First-principles data

When Au₂CuSnTe₄ (No. 121) is calculated with HSE12, the calculated band-gap energy is 0.00 eV.